Computed values

one Co atom adsorbed on the Cu(100) slab with an applied equibiaxial tensile strain of 3% was studied in transition-state theory on PBEsol with r2SCAN+rVV10's prefactor (remark: not checked against measurements; the prefactor is assumed, and may be tenfold off), where its exchange rate per path with a surface atom at 25 °C equals 29000 s⁻¹, its exchange rate per path with a surface atom at 100 °C equals 1.3e+06 s⁻¹, its exchange rate per path with a surface atom at 250 °C equals 9.1e+07 s⁻¹ and its exchange rate per path with a surface atom at 400 °C equals 9.8e+08 s⁻¹.